formula & symmetry & method & formation enthalpy [eV/atom] & expt. \\
\hline
cubic Ti$_2$WIn & No. 225 & r2SCAN & -0.11 & - \\
tetragonal Ca$_2$MgMn$_2$As$_2$O$_2$ & No. 139 & r2SCAN & -1.85 & - \\
cubic TlS & No. 225 & r2SCAN & -0.28 & TlS (I4/mcm): formation enthalpy = -52.72 kJ/mol, or -0.2732 eV/atom (298 K) \\
cubic Mn$_2$CoH$_6$ & No. 225 & r2SCAN & -0.07 & - \\
Sr5Cd3Sb3F7 & P4/nmm & r2SCAN+rVV10 & -2.73 & - \\
tetragonal MgZnBe$_6$O$_8$ & No. 119 & r2SCAN & -2.70 & - \\
ZnGa6GeP8 & P-42m & r2SCAN & -0.46 & - \\
Sr2CaCd2Sb2F4 & I4/mmm & r2SCAN+rVV10 & -2.55 & - \\
Ir4Zn2GaAl & P4/mmm & r2SCAN & -0.54 & - \\
rhombohedral ordered Hf$_{0.75}$Ti$_{1.25}$C & No. 160 & r2SCAN & -0.73 & - \\
tetragonal Sc$_5$Co$_2$Bi & No. 123 & r2SCAN+rVV10 & -0.39 & - \\
orthorhombic BeGeN$_2$ & No. 33 & r2SCAN+rVV10 & -0.81 & - \\
cubic Fe$_6$Si$_2$H & No. 225 & r2SCAN & -0.15 & - \\
tetragonal NiZnAl$_2$ & No. 123 & r2SCAN & -0.27 & - \\
tetragonal Ti$_3$V$_5$C$_3$ & No. 123 & r2SCAN & -0.55 & - \\
tetragonal Y$_3$Pa$_4$C$_{10}$ & No. 139 & r2SCAN & -0.44 & - \\
tetragonal V$_2$CoOs & No. 123 & r2SCAN & -0.28 & - \\
tetragonal Na$_7$CuTa$_4$Sb$_4$O$_{24}$ & No. 81 & r2SCAN & -2.24 & - \\
hexagonal Sc$_3$InO & No. 194 & r2SCAN & -1.60 & - \\
tetragonal ZnGa$_2$GeP$_4$ & No. 82 & r2SCAN & -0.40 & - \\
triclinic YBiHf$_2$O$_8$ & No. 1 & r2SCAN & -2.98 & - \\
monoclinic LiTh$_2$B$_3$N$_6$ & No. 15 & PBEsol & -1.33 & - \\
rhombohedral BiMgZnInO$_6$ & No. 146 & r2SCAN & -1.69 & - \\
cubic Ni$_3$Al & No. 225 & r2SCAN & -0.35 & Ni3Al (Pm-3m): formation enthalpy = -153 kJ/mol (298 K, Knudsen effusion mass spectrometry) \\